Calculated properties

formula & system & functional & remark & core-level F 1s binding energy (from the vacuum level of the adsorbate-free surface, calibrated to one measured line) [eV] \\
\hline
F-terminated amorphous HfO2 (6.7 F nm⁻²) & F atom (bonded to Cl; F-Cl 1.65 Å) of intact adsorbed ClF3, θ = 0.84 nm⁻² & r2SCAN ΔSCF on r2SCAN+rVV10 geometries & its lab check passed, but had no case like this; one small patch, and a learned potential made the glass; the surface is metastable, as it has a lower form; partly dissociated, with a bond stretched by over 18%; at best metastable, as a reacted form is lower; less sure, as electrons probably drifted into a level that the hole pulls down & 691.50 \\